hybrid DFT (HSE06) predicts that SrCuMnGe2 (space group I-4m2) has a calculated energy band gap of 0.00 eV. r2SCAN+D3(BJ) predicts that the Ti6ZnAs2 (10-10) surface (space group P-62m, no. 189) (11.9 Å thick layer) has a N(E) within ~0.2 eV of EF of 1.032 states/eV per atom. v2-sregTM predicts that a neutral La vacancy (next to 8 Ge and 8 Pd) in La2Pd4Ge3As (space group P4mm) (30-atom cell) has a N(E) within ~0.4 eV of EF of 0.549 states/eV per atom. DFT (r2SCAN) gives Zn_Li in LiBa2CuP2 (space group P-6m2, no. 187) (1 of 4 replaced) (remark: doubtful) a total magnetic moment per cell of 0.260 Bohr magnetons and a largest local magnetic moment (spin contribution) of 0.016 Bohr magnetons. rev-vdW-DF2 gives Ba3HfZr2P6 (space group C2/m, no. 12) a calculated energy band gap of 0.00 eV. DFT (r2SCAN) predicts that BaIr2PdGa4 (space group R-3m, no. 166) has a ΔHf of -0.56 eV atom⁻¹. DFT (r2SCAN) predicts that W_V in VCoSi (space group P63mc, no. 186) (1 of 12 replaced) has an a of 3.863 Å, a length of lattice vector c of 5.663 Å, a doped-site bond distance d_avg, averaged over the 14 nearest neighbours of 2.700 Å and a relative change in volume per atom of 0.432 %. r2SCAN+rVV10 gives the (110) surface of Tl2S2Te (space group Cmc21) (17.8 Å film) an E_vac − E_CBM of 3.60 eV. DFT (PBEsol) predicts that the potassium dititanate (010) surface (space group C2/m, no. 12) (5.7 Å thick layer) has a valence band maximum below the vacuum level of 5.43 eV. SevenNet-l3i5 (machine-learned potential) predicts that neutral Va_Nb (next to 4 As and 2 P) in Ta3Nb5As3P5 (space group Cm, no. 8) (32-atom supercell, referenced to the pure elements) has a formation enthalpy of 2.15 eV. r2SCAN+SOC predicts that Ir_Sn in Cu2SnTe3 (space group Cm, no. 8) (1 of 5 replaced) has a N(E) within ~0.4 eV of EF of 0.276 states/eV per atom. DFT (LDA) gives O_N in Zr3InN2 (space group P63/mmc, no. 194) (1 of 12 replaced) (remark: doubtful: it includes the strain energy of another functional's geometry) an energy of substitution of -1.31 eV. DFT (PBEsol) predicts that NbMo5Pt2 (space group P-4m2, no. 115) has a N(E) within ~0.4 eV of EF of 1.049 states/eV per atom. HSE12 predicts that orthorhombic perovskite SmRhO3 has a calculated energy band gap of 3.00 eV. DFT (r2SCAN) gives a neutral Hf vacancy in Sr2HfAlO6 (space group Fm-3m) (40-atom cell) a mean outward relaxation of the nearest neighbours around the defect of 0.070 Å and a maximum host-atom displacement Δr_max of 0.239 Å. hybrid DFT (HSE06) gives a neutral Al-on-Ti antisite in TiPtAl (space group P63/mmc) (36-atom cell, from the pure elements) (remark: doubtful: it includes the strain energy of another functional's geometry) a formation enthalpy of 0.37 eV.